First-principles data

With detailed balance with unit sticking on r2SCAN+rVV10//rev-vdW-DF2, we obtain for SiBrI₃ adspecies on the Si termination of tetragonal MoSi₂(112) (remark: the same calculation in rev-vdW-DF2 missed its lab check on binding energies) a log10 k_des(200 °C) in s⁻¹ of 9.3, a log10 k_des(300 °C) in s⁻¹ of 10.6 and a log10 k_des(400 °C) in s⁻¹ of 11.5.
With detailed balance with unit sticking on rev-vdW-DF2, we obtain for Al/Sc-terminated Al₃Sc(111) with adsorbed C₂H₄ (remark: this method missed its lab check on binding energies) a log10 k_des(200 °C) in s⁻¹ of 6.5, a log10 k_des(300 °C) in s⁻¹ of 8.3 and a log10 k_des(400 °C) in s⁻¹ of 9.5.
Calculations on C2H4 adsorbed on Rh(111) with detailed balance with unit sticking on r2SCAN+rVV10//rev-vdW-DF2 (remark: the same calculation in rev-vdW-DF2 missed its lab check on binding energies; the slab's lower magnetic state isn't used) yield a log10 k_des(200 °C) in s⁻¹ of 0.7, a log10 k_des(300 °C) in s⁻¹ of 3.3 and a log10 k_des(400 °C) in s⁻¹ of 5.1.
With detailed balance with unit sticking on r2SCAN+rVV10//rev-vdW-DF2, we obtain for Al(N(CH3)2)(CH3)2 adsorbed on Mo(111) (remark: the same calculation in rev-vdW-DF2 missed its lab check on binding energies) a log10 k_des(200 °C) in s⁻¹ of -23.7, a log10 k_des(300 °C) in s⁻¹ of -16.2 and a log10 k_des(400 °C) in s⁻¹ of -10.9.
With detailed balance with unit sticking on r2SCAN+rVV10//rev-vdW-DF2, we obtain for cyclo[CH2CH2CH2CH2CH2CH2CH2CH2] adsorbed on Ru(0001) (remark: the same calculation in rev-vdW-DF2 missed its lab check on binding energies) a log10 k_des(200 °C) in s⁻¹ of 4.8, a log10 k_des(300 °C) in s⁻¹ of 6.9 and a log10 k_des(400 °C) in s⁻¹ of 8.3.
With detailed balance with unit sticking on r2SCAN+rVV10//rev-vdW-DF2, we obtain for HCHO adsorbed on Ru/Si-terminated CsCl-type RuSi(110) (remark: the same calculation in rev-vdW-DF2 missed its lab check on binding energies) a log10 k_des(200 °C) in s⁻¹ of 7.0, a log10 k_des(300 °C) in s⁻¹ of 8.7 and a log10 k_des(400 °C) in s⁻¹ of 9.9.
With detailed balance with unit sticking on rev-vdW-DF2, we obtain for CH₃N(CH₃)CHCH₂/NiSi(010) (Ni/Si-terminated, axis convention b < a < c) (remark: this method missed its lab check on binding energies) a log10 k_des(200 °C) in s⁻¹ of -1.6, a log10 k_des(300 °C) in s⁻¹ of 2.1 and a log10 k_des(400 °C) in s⁻¹ of 4.6.
With detailed balance with unit sticking on optB88-vdW//rev-vdW-DF2, we obtain for BHCl₂(ads) on Ni(111) (remark: the same calculation in rev-vdW-DF2 missed its lab check on binding energies) a log10 k_des(200 °C) in s⁻¹ of 2.1, a log10 k_des(300 °C) in s⁻¹ of 4.7 and a log10 k_des(400 °C) in s⁻¹ of 6.4.
Calculations on SiI₂ adsorbed on the Si-terminated C54 TiSi₂(111) surface with detailed balance with unit sticking on optB88-vdW//rev-vdW-DF2 (remark: the same calculation in rev-vdW-DF2 missed its lab check on binding energies; some starts fell apart, so it may be short-lived) yield a log10 k_des(200 °C) in s⁻¹ of -4.9, a log10 k_des(300 °C) in s⁻¹ of -1.1 and a log10 k_des(400 °C) in s⁻¹ of 1.6.
Calculations on SiHF₃ on Ni-terminated delta-Ni₂Si(100) (axes b < a < c) with detailed balance with unit sticking on optB88-vdW//rev-vdW-DF2 (remark: the same calculation in rev-vdW-DF2 missed its lab check on binding energies; some starts fell apart, so it may be short-lived) yield a log10 k_des(200 °C) in s⁻¹ of 6.1, a log10 k_des(300 °C) in s⁻¹ of 7.9 and a log10 k_des(400 °C) in s⁻¹ of 9.0.
With detailed balance with unit sticking on r2SCAN+rVV10//rev-vdW-DF2, we obtain for SiFI₃ on the Si-terminated (111) surface of CoSi₂ (remark: the same calculation in rev-vdW-DF2 missed its lab check on binding energies) a log10 k_des(200 °C) in s⁻¹ of 11.0, a log10 k_des(300 °C) in s⁻¹ of 12.0 and a log10 k_des(400 °C) in s⁻¹ of 12.7.
Calculations on HF(ads) on Ir(111) with detailed balance with unit sticking on r2SCAN+rVV10//rev-vdW-DF2 (remark: the same calculation in rev-vdW-DF2 missed its lab check on binding energies) yield a log10 k_des(200 °C) in s⁻¹ of 11.3, a log10 k_des(300 °C) in s⁻¹ of 11.6 and a log10 k_des(400 °C) in s⁻¹ of 11.7.
Calculations on AlH₂(C5H7O2) at the Al/Ni-terminated NiAl (110) surface (acac: acetylacetonate) with detailed balance with unit sticking on rev-vdW-DF2 (remark: this method missed its lab check on binding energies) yield a log10 k_des(200 °C) in s⁻¹ of -2.1, a log10 k_des(300 °C) in s⁻¹ of 1.4 and a log10 k_des(400 °C) in s⁻¹ of 3.8.
With detailed balance with unit sticking on r2SCAN+rVV10//rev-vdW-DF2, we obtain for Si-terminated PtSi(011) slab (axes b < a < c) carrying adsorbed CH₃NH₂ (remark: the same calculation in rev-vdW-DF2 missed its lab check on binding energies) a log10 k_des(200 °C) in s⁻¹ of -0.9, a log10 k_des(300 °C) in s⁻¹ of 2.1 and a log10 k_des(400 °C) in s⁻¹ of 4.2.
Calculations on Al/Rh-terminated RhAl(110) with adsorbed CH₃NC(CH₃)NCH₂ with detailed balance with unit sticking on RPBE//rev-vdW-DF2 (remark: the same calculation in rev-vdW-DF2 missed its lab check on binding energies) yield a log10 k_des(200 °C) in s⁻¹ of 7.9, a log10 k_des(300 °C) in s⁻¹ of 9.8 and a log10 k_des(400 °C) in s⁻¹ of 11.1.
With detailed balance with unit sticking on rev-vdW-DF2, we obtain for Al(C2H5)2(hfac) adsorbed on Al-terminated θ-CuAl2(001) (hfac: hexafluoroacetylacetonate) (remark: this method missed its lab check on binding energies) a log10 k_des(200 °C) in s⁻¹ of -6.8, a log10 k_des(300 °C) in s⁻¹ of -2.1 and a log10 k_des(400 °C) in s⁻¹ of 1.2.
With detailed balance with unit sticking on RPBE//rev-vdW-DF2, we obtain for Si-terminated IrSi(011) slab (axes b < a < c) carrying adsorbed CH₃OH (remark: the same calculation in rev-vdW-DF2 missed its lab check on binding energies) a log10 k_des(200 °C) in s⁻¹ of 13.0, a log10 k_des(300 °C) in s⁻¹ of 13.5 and a log10 k_des(400 °C) in s⁻¹ of 13.9.
Calculations on Al(EtCp)Cl2 adsorbed on Al/Ir-terminated IrAl(110) with detailed balance with unit sticking on RPBE//rev-vdW-DF2 (remark: the same calculation in rev-vdW-DF2 missed its lab check on binding energies) yield a log10 k_des(200 °C) in s⁻¹ of 8.0, a log10 k_des(300 °C) in s⁻¹ of 10.0 and a log10 k_des(400 °C) in s⁻¹ of 11.4.
Calculations on CpH adsorbed on Si-terminated TiSi(210) (axes b < c < a) with detailed balance with unit sticking on optB88-vdW//rev-vdW-DF2 (remark: the same calculation in rev-vdW-DF2 missed its lab check on binding energies) yield a log10 k_des(200 °C) in s⁻¹ of 8.4, a log10 k_des(300 °C) in s⁻¹ of 10.0 and a log10 k_des(400 °C) in s⁻¹ of 11.1.
With detailed balance with unit sticking on rev-vdW-DF2, we obtain for SiCl₃N(CH₃)₂ on the Si-terminated (101̄2) surface of NbSi₂ (remark: this method missed its lab check on binding energies) a log10 k_des(200 °C) in s⁻¹ of 10.8, a log10 k_des(300 °C) in s⁻¹ of 11.9 and a log10 k_des(400 °C) in s⁻¹ of 12.7.
Calculations on HN(CH₃)₂(ads) on HfSi(210) (Si-term., b < c < a) with detailed balance with unit sticking on RPBE//rev-vdW-DF2 (remark: the same calculation in rev-vdW-DF2 missed its lab check on binding energies) yield a log10 k_des(200 °C) in s⁻¹ of 9.4, a log10 k_des(300 °C) in s⁻¹ of 10.7 and a log10 k_des(400 °C) in s⁻¹ of 11.5.
With detailed balance with unit sticking on optB88-vdW//rev-vdW-DF2, we obtain for CH₃NH₂ adspecies on the Si termination of tetragonal WSi₂(112) (remark: the same calculation in rev-vdW-DF2 missed its lab check on binding energies) a log10 k_des(200 °C) in s⁻¹ of 4.2, a log10 k_des(300 °C) in s⁻¹ of 6.3 and a log10 k_des(400 °C) in s⁻¹ of 7.8.
Calculations on CH3CH2CH2CH3 adsorbed on Si-terminated ZrSi2(021) (axes c < a < b) with detailed balance with unit sticking on optB88-vdW//rev-vdW-DF2 (remark: the same calculation in rev-vdW-DF2 missed its lab check on binding energies) yield a log10 k_des(200 °C) in s⁻¹ of 11.0, a log10 k_des(300 °C) in s⁻¹ of 11.7 and a log10 k_des(400 °C) in s⁻¹ of 12.1.
Calculations on atomic Br adsorbate on the Al₃Ti(110) surface with Al termination with detailed balance with unit sticking on r2SCAN+rVV10//rev-vdW-DF2 (remark: the same calculation in rev-vdW-DF2 missed its lab check on binding energies) yield a log10 k_des(200 °C) in s⁻¹ of -20.6, a log10 k_des(300 °C) in s⁻¹ of -14.6 and a log10 k_des(400 °C) in s⁻¹ of -10.4.
With detailed balance with unit sticking on optB88-vdW//rev-vdW-DF2, we obtain for Zn(C2H5)(acac) adsorbed on Co(0001) (acac: acetylacetonate) (remark: the same calculation in rev-vdW-DF2 missed its lab check on binding energies; a bond is so stretched that an adsorbate may be little more than its pieces; some starts fell apart, so it may be short-lived) a log10 k_des(200 °C) in s⁻¹ of 1.0, a log10 k_des(300 °C) in s⁻¹ of 4.1 and a log10 k_des(400 °C) in s⁻¹ of 6.3.
Calculations on Ta(N(CH3)2)5 adsorbed on Al-terminated Al3Ta(110) with detailed balance with unit sticking on optB88-vdW//rev-vdW-DF2 (remark: the same calculation in rev-vdW-DF2 missed its lab check on binding energies) yield a log10 k_des(200 °C) in s⁻¹ of 7.7, a log10 k_des(300 °C) in s⁻¹ of 9.5 and a log10 k_des(400 °C) in s⁻¹ of 10.8.
Calculations on SiH₃N(CH₃)₂ on the Si-terminated (111) surface of NiSi₂ with detailed balance with unit sticking on optB88-vdW//rev-vdW-DF2 (remark: the same calculation in rev-vdW-DF2 missed its lab check on binding energies) yield a log10 k_des(200 °C) in s⁻¹ of 8.7, a log10 k_des(300 °C) in s⁻¹ of 10.3 and a log10 k_des(400 °C) in s⁻¹ of 11.4.
With detailed balance with unit sticking on optB88-vdW//rev-vdW-DF2, we obtain for Al(CH3CH(CH2)CH3)2(EtCp) adsorbed on Al/Co-terminated CoAl(110) (remark: the same calculation in rev-vdW-DF2 missed its lab check on binding energies; the program warned about an electronic state) a log10 k_des(200 °C) in s⁻¹ of -10.9, a log10 k_des(300 °C) in s⁻¹ of -5.4 and a log10 k_des(400 °C) in s⁻¹ of -1.5.
Calculations on MoO₂Br₂ on the Si-terminated (110) surface of Mo₃Si with detailed balance with unit sticking on r2SCAN+rVV10//rev-vdW-DF2 (remark: the same calculation in rev-vdW-DF2 missed its lab check on binding energies) yield a log10 k_des(200 °C) in s⁻¹ of -19.1, a log10 k_des(300 °C) in s⁻¹ of -12.6 and a log10 k_des(400 °C) in s⁻¹ of -8.0.
Calculations on N/Ti-terminated TiN(100) with adsorbed CH₃CCH with detailed balance with unit sticking on rev-vdW-DF2 (remark: this method missed its lab check on binding energies) yield a log10 k_des(200 °C) in s⁻¹ of 11.2, a log10 k_des(300 °C) in s⁻¹ of 12.2 and a log10 k_des(400 °C) in s⁻¹ of 12.9.
Calculations on HMe-amd adsorbed on Al-terminated RuAl(100) (HMe-amd: N,N'-dimethylacetamidine) with detailed balance with unit sticking on r2SCAN+rVV10//rev-vdW-DF2 (remark: the same calculation in rev-vdW-DF2 missed its lab check on binding energies) yield a log10 k_des(200 °C) in s⁻¹ of 0.1, a log10 k_des(300 °C) in s⁻¹ of 3.5 and a log10 k_des(400 °C) in s⁻¹ of 5.9.